DFT results

At the DFT-PBEsol level, rhombohedral KO3I (R3m, no. 160) (remark: without LO-TO splitting) shows a highest optical phonon frequency at Γ of 688 cm⁻¹.
At the MS2 level, Nb2Zr2HfN5 (I4mm, no. 107) (at 20 gigapascals) shows a volume per atom of 10.6 Å3/atom.